With GGA-PBEsol, we obtain for K2Na2TiTe4 (space group C222) (+1% biaxial strain in the (100) plane) (remark: without LO-TO splitting) a highest zone-center phonon of 285 cm-1.